Simulation summary

rVV10 gives Ir₅Ru (space group No. 12) (-1.2% [001] uniaxial strain) a DOS within ~0.2 eV of EF of 0.849 states/eV per atom.